Computed values

Within r2SCAN+rVV10, W2TiSe6 (P-6m2) is found to have an enthalpy of formation of -0.78 eV/atom.

Within DFT (LDA), Sr2LuO3F (P4/nmm) is found to have a calculated E<sub>g</sub> (direct) of 2.609 eV.

Within DFT-r2SCAN, O<sub>6</sub>PbSnTi<sub>2</sub> (Fm-3m, cubic) (8 GPa) is found to have a lattice parameter a of 7.760 Å, a D<sub>calc</sub> of 7.357 g/cm^3 and a mean nearest-neighbour (NN) spacing of 2.101 Å.

In<sub>2</sub>Pd<sub>3</sub>Sn<sub>3</sub> (R-3m, rhombohedral) was studied in MACE-MPA-0 (machine-learned potential), where its atomic volume equals 21.1 Å3/atom.

Within N12, Al<sub>3</sub>RhTi<sub>2</sub> (Cmmm, orthorhombic) is found to have a density of states N(E) averaged over approximately E<sub>F</sub> ± 0.2 eV of 0.806 states/eV per atom.

Within mBEEF, Ga<sub>4</sub>SnSr<sub>2</sub>Zn<sub>3</sub> (P-4m2, tetragonal) (remark: doubtful: it includes the strain energy of another functional's geometry) is found to have an enthalpy of formation of -0.39 eV/atom.

AlB<sub>5</sub>N<sub>6</sub> (P3m1, trigonal) (6 GPa) was studied in DFT-PBEsol, where its lattice parameter a equals 2.622 Å, its length of lattice vector c equals 13.09 Å, its D<sub>calc</sub> equals 3.517 g/cm^3, its mean nearest-neighbour (NN) spacing equals 1.568 Å, its shortest bond length from B to its first coordination sphere equals 1.519 Å and its longest center-to-vertex distance in the B coordination polyhedron equals 1.604 Å.

Within HSEsol, Al<sub>3</sub>B<sub>3</sub>Ga<sub>2</sub>N<sub>8</sub> (P-6m2, hexagonal) is found to have an absorption edge at α = 10 μm⁻¹ of 4.318 eV, a reflectance at 589 nm of 11.49 %, a refractive index at 589 nm of 2.026, an extinction coefficient k at 589 nm of 0.000, a refractive index at 193 nm of 2.466 and an extinction coefficient k at 193 nm of 0.708.

Ni<sub>3</sub>O<sub>7</sub>P (R3m, rhombohedral) was studied in DFT-r2SCAN, where its total magnetic moment per atom equals 0.00 μB per atom.

Br<sub>6</sub>Rb<sub>2</sub>Ta (Fm-3m, cubic) (fixed Cs<sub>2</sub>TaBr<sub>6</sub> cell) was studied in DFT-r2SCAN, where its calculated VBM–CBM gap equals 0.00 eV.

Ga2SeTe2 (Imm2) was studied in PET-OMAD-S+D3(BJ) (machine-learned potential), where its Voigt–Reuss–Hill shear modulus equals 23.79 GPa, its E<sub>Hill</sub> equals 58.50 GPa, its Poisson's ratio (Hill) equals 0.230, its longitudinal wave velocity of the polycrystalline aggregate equals 3.403 km s⁻¹, its polycrystalline transverse sound velocity equals 2.016 km s⁻¹ and its Debye temperature (elastic) equals 221.9 K.

GeHf<sub>3</sub>Si<sub>2</sub>Ti<sub>3</sub> (P-62m, hexagonal) was studied in DFT-r2SCAN, where its enthalpy of formation equals -0.77 eV/atom.